| crystal | space group | case | theory | remark | substitutional energy [eV] |
|---|---|---|---|---|---|
| LaAu$_3$In$_4$ | P4/mmm, no. 123 | Cd atom occupying an Au lattice site (5-fold site), 1 in 12 | PET-OMat-S (machine-learned potential) | - | 0.77 |
| HfGeS | P4/nmm, no. 129 | Ga atom occupying a Ge lattice site, 1 in 8 | MS1 | doubtful: it includes the strain energy of another functional's geometry | -0.25 |
| HfMoSi | P31m, no. 157 | W atom occupying a Mo lattice site, 1 in 9 | HSE | - | 0.38 |
| Pd8Au3 | C2/m | Li substituting for Au (next to 12 Pd), 1 in 9 | GGA-PBEsol | - | -0.75 |
| calcium monophosphide (CaP) | P$\bar{6}$2m, no. 189 | Pb atom occupying a P lattice site (site 1 of 2), 1 in 18 | mBEEF | doubtful: it includes the strain energy of another functional's geometry | 2.66 |
| Ti$_2$RhCuAl$_8$ | P4/mmm, no. 123 | Si atom occupying an Al lattice site (next to 5 Al, 2 Rh and 2 Ti), 1 in 16 | r2SCAN+SOC | doubtful: it includes the strain energy of another functional's geometry | -0.32 |
| α-zinc orthovanadate | - | Ag atom occupying a Zn lattice site (site 2 of 2), 1 in 6 | GGA-PBEsol | - | 3.52 |
| Ti2AlC MAX phase | P63/mmc | Sb substituting for Ti, 1 in 16 | r²SCAN | - | 4.52 |
| stannite copper zinc tin sulfide | - | As atom occupying a Sn lattice site, 1 in 4 | GGA-PBEsol | - | 1.43 |
| wolframite-type zinc tungstate | - | Co atom occupying a Zn lattice site, 1 in 8 | r2SCAN+rVV10 | - | 0.95 |
| Sr$_5$Ge$_3$ | I4/mcm, no. 140 | Sb atom occupying a Ge lattice site (9-fold site), 1 in 12 | HSE | - | -1.08 |
| Pt$_4$SSe$_5$Te$_2$ | P3m1, no. 156 | As atom occupying a Te lattice site (site 1 of 2), 1 in 6 | r2SCAN+D3(BJ) | - | 0.00 |
| B2 PdCu | Pm-3m | Ti substituting for Pd, 1 in 16 | GGA-PBEsol | - | -1.25 |
| YSc$_2$AlN$_4$ | Cmmm, no. 65 | Se atom occupying a N lattice site (next to 1 Al, 4 Sc and 1 Y), 1 in 16 | GGA-PBEsol | - | 2.59 |
| MgLaNO | Pmc2$_1$, no. 26 | Au atom occupying a Mg lattice site, 1 in 8 | MACE-MPA-0 (machine-learned potential) | - | 2.11 |
| Hf$_3$Rh$_2$PdGaAl$_2$ | Cm, no. 8 | Co atom occupying a Rh lattice site, 1 in 6 | PET-OMat-S (machine-learned potential) | - | 0.87 |